{"formula": "clean m-HfO2(001)", "case": "surface Hf atom (bonded to 4 O and 2 H; 0.8 Å below the adsorbate-free surface's top heavy atom) beside reacted SiHMe3 (split into C3H9Si (on Hf and O) and H (on Hf)), coverage 0.95 per nm²", "xc": "r2SCAN+rVV10", "remark": "the surface is metastable, as it has a lower form; other products may be lower", "shortest bond length Hf-O [Å]": 1.91, "longest bond length Hf-O [Å]": 2.11, "shortest bond length Hf-H [Å]": 1.98, "longest bond length Hf-H [Å]": 2.35}